Q: What does HSE06 give for the monoclinic Ca2RhF8(001) surface (space group #12) (slab thickness = 12.7 Å)?
A: The calculated band gap is 1.9 eV.